Computed values

Task: estimate the r2SCAN+rVV10 result for intermetallic Mg₂CrBi (I4/mmm).
Answer: magnetic moment per atom 1.1 μB/atom